First-principles data

formula & space group & case & theory & remark & result \\
\hline
tetragonal Al$_{5}$TaTi$_{4}$ & P4/mmm, tetragonal & biaxially strained by +0.8% in the (001) plane & EAM (force field) & - & volume per atom 17.5 A^3/atom \\
rhombohedral Ba$_{2}$KO$_{6}$I & R$\bar{3}$, rhombohedral & - & WC & - & calculated band-gap energy 2.77 eV \\
monoclinic ScSbS$_{2}$ & C2/c, monoclinic & - & DFT-LDA & doubtful: it includes the strain energy of another functional's geometry & ΔH$_{f}$ -1.33 eV/atom \\
hexagonal PbPtU & P$\bar{6}$2m, hexagonal & - & r2SCAN meta-GGA & - & DOS within ~0.2 eV of E$_{F}$ 0.750 states/eV per atom; electron spin polarization in an energy window around E$_{F}$ 60.42 %; largest atomic spin magnetic moment 2.623 μ_B \\
rhombohedral Ga$_{3}$Ni$_{4}$Mg & R$\bar{3}$m, rhombohedral & - & DFT (PBEsol) & - & volume per atom 12.2 A^3/atom \\
ZrPo & P63/mmc & - & HSE06 hybrid DFT & - & lowest ω$_{opt}$(Γ) (< 0 if imaginary) 78.45 1/cm \\
monoclinic ordered Zn$_{0.375}$Cd$_{0.625}$S & Pm, monoclinic & - & DFT (PBEsol) & - & directional harmonic mean hole mass ⟨1/m$_{h}$*⟩⁻¹ 0.361 m₀ \\
rhombohedral Ga$_{4}$Ir$_{2}$Sc & R$\bar{3}$m, rhombohedral & - & r2SCAN+rVV10 & - & ΔH$_{f}$ -0.68 eV/atom \\
orthorhombic SnFeMn & Pnma, orthorhombic & - & r2SCAN meta-GGA & - & DOS within ~0.4 eV of E$_{F}$ 0.536 states/eV per atom; electron spin polarization in an energy window around E$_{F}$ -27.41 %; largest atomic spin magnetic moment 3.350 μ_B \\
tetragonal Ta$_{2}$TiGe$_{2}$ & P4/mbm, tetragonal & - & PET-OMAD-S (machine-learned potential) & - & ΔH$_{f}$ -0.50 eV/atom \\
tetragonal PdRhLaSbAs & P4/nmm, tetragonal & -4.5% (001) biaxial strain, out-of-plane dimension fixed & PET-OMat-S (machine-learned potential) & - & E(ε) − E(0) 69.95 meV/atom; average in-plane stress (σ$_{xx}$ + σ$_{yy}$)/2 (tensile > 0) -13.23 GPa \\
Sc2Zn & I4/mmm & - & DFT (PBEsol) & - & ΔH$_{f}$ -0.22 eV/atom \\